Computed values

Formula  Case  Method  N_v*K* for holes (HSE06)  Assured hole Fermi surface complexity factor (HSE06)  Minimum same-k energy spacing between the topmost valence band and the next near the valence band maximum in HSE06 [eV]
alpha-sodium metathioantimonite  carriers: both  a calculation of masses (PBEsol's bands fitted to HSE06's, with spin-orbit coupling)  1.1  1.1  0.89